Nb5Hf [C2/m], -1.5% strain applied along the [100] axis
functional: DFT-PBEsol
cell volume per atom: 18.1 Å³ per atom